Relaxed structures from a DFT study of the reaction WOF4* → WF4* + O* on Si-terminated tetragonal WSi2(112) precovered with 6.4 Cl per nm²

They can include metastable forms and reference structures, such as a clean host or a free molecule. Learned potentials proposed many of the starting structures, and made any amorphous part.

A slab (Cl8Si60W24), relaxed in rev-vdW-DF2 with the first 48 atoms held:
92
Lattice="12.8777 0 0 -3.2607 9.6582 0 0 0 25" pbc="T T F"
Si 3.079 3.092 6
Si 9.518 3.092 6
Si -0.154 6.311 6
Si 6.285 6.311 6
Si 3.051 9.531 6
Si 9.49 9.531 6
Si 5.51 2.3 6.67
Si 11.949 2.3 6.67
Si 2.276 5.519 6.67
Si 8.715 5.519 6.67
Si -0.957 8.739 6.67
Si 5.482 8.739 6.67
W 1.479 1.485 7.322
W 7.918 1.485 7.322
W 4.685 4.705 7.322
W 11.124 4.705 7.322
W 1.451 7.924 7.322
W 7.89 7.924 7.322
Si 3.887 0.671 7.973
Si 10.326 0.671 7.973
Si 0.654 3.89 7.973
Si 7.093 3.89 7.973
Si 3.86 7.109 7.973
Si 10.299 7.109 7.973
Si 3.085 3.098 8.643
Si 9.524 3.098 8.643
Si -0.148 6.317 8.643
Si 6.29 6.317 8.643
Si 3.057 9.537 8.643
Si 9.496 9.537 8.643
W 5.493 2.283 9.294
W 11.932 2.283 9.294
W 2.26 5.503 9.294
W 8.699 5.503 9.294
W -0.973 8.722 9.294
W 5.465 8.722 9.294
Si 1.462 1.468 9.946
Si 7.901 1.468 9.946
Si 4.668 4.688 9.946
Si 11.107 4.688 9.946
Si 1.435 7.907 9.946
Si 7.874 7.907 9.946
Si 3.893 0.676 10.616
Si 10.332 0.676 10.616
Si 0.66 3.896 10.616
Si 7.099 3.896 10.616
Si 3.866 7.115 10.616
Si 10.304 7.115 10.616
W 3.068 3.09 11.248
W 9.483 9.523 11.246
W 9.52 3.089 11.28
W -0.152 6.308 11.263
W 6.29 6.311 11.25
W 3.042 9.537 11.282
Si 2.269 5.525 11.878
Si 8.72 5.509 11.873
Si -0.959 8.736 11.879
Si 5.466 8.749 11.873
Si 5.504 2.286 12.019
Si 11.944 2.284 12.016
Si 7.912 1.507 12.736
Si 11.145 4.702 12.731
Si 7.873 7.896 12.737
Si 1.432 1.474 12.785
Si 4.669 4.664 12.752
Si 1.439 7.902 12.799
W 3.882 7.122 13.129
W 10.304 7.135 13.135
W 10.34 0.64 13.175
W 3.869 0.676 13.171
W 0.715 3.953 13.176
W 7.141 3.962 13.18
Si 3.09 3.067 13.828
Si 9.482 3.201 13.845
Si 6.236 6.295 13.817
Si 9.475 9.506 13.844
Si -0.207 6.301 13.856
Si 3.172 9.455 13.855
Si 2.498 5.456 14.482
Si 8.667 5.73 14.486
Si 5.666 8.639 14.517
Si -1.003 8.839 14.502
Si 5.114 1.333 15.152
Si 10.99 1.901 15.15
Cl -0.078 3.12 15.458
Cl 6.329 3.142 15.459
Cl 2.443 5.436 16.574
Cl 8.633 5.667 16.574
Cl 5.495 8.449 16.59
Cl -1.213 8.702 16.581
Cl 5.005 0.802 17.134
Cl 10.464 1.783 17.134
